Task: estimate the DFT (r2SCAN) result for CaPbTi2O6 (space group No. 25) (remark: doubtful).
Answer: me* 0.88 m0

Q: What does DFT-PBEsol give for SnSi3O8 (space group P2)?
A: The me* is 0.36 m0.

Q: What does PBE+D3(BJ) give for AgSbBr4 (space group No. 10)?
A: The me* is 0.65 m0.

Q: What does PBE+D3(BJ) give for Sb2STe2 (space group No. 160) (remark: doubtful)?
A: The me* is 0.11 m0.

Q: What does DFT-PBEsol give for Li2AlGaO4 (space group No. 7)?
A: The me* is 0.44 m0.

Q: What does DFT-PBEsol give for NaAgP4Bi2Se12 (space group No. 1) (remark: doubtful)?
A: The me* is 0.99 m0.

Q: What does DFT (r2SCAN) give for BaPbSr2Hf4O12 (space group No. 123) (remark: doubtful)?
A: The me* is 0.85 m0.

Q: What does LAK give for InGaAl2O6 (space group No. 146)?
A: The me* is 0.34 m0.